DFT results

IrSi (Pnma), 0.2 at.% excess Si
functional: r2SCAN + dilute-defect thermodynamics
remark: this method missed its lab check on diffusion in compounds; the perfect crystal would probably distort at 0 K; the crystal distorts easily, so it may depend on the cell; may not be converged with the cell's size
effective activation energy at 300 °C of diffusion by the Si interstitial, formation plus migration (along c): 2.02 eV